Calculated properties

Crystal, Symmetry, Method, Atomic volume [A^3/atom]
barium indium selenide BaIn₄Se₇, #31, r²SCAN+rVV10, 30
AcBi₂O₄Br, #123, DFT-r2SCAN, 19
potassium neptunium fluoride K₃NpF₈, #139, DFT-r2SCAN, 17
intermetallic Ca₅Zn₄, #12, DFT-r2SCAN, 28
thallium gadolinium iodide Tl₃GdI₆, #5, r²SCAN+rVV10, 44
rubidium strontium calcium fluoride Rb₂SrCaF₆, #14, DFT-r2SCAN, 19
silver ruthenium fluoride AgRuF₆, #216, DFT-r2SCAN, 15
KCdSbCl₆, #149, r²SCAN+rVV10, 30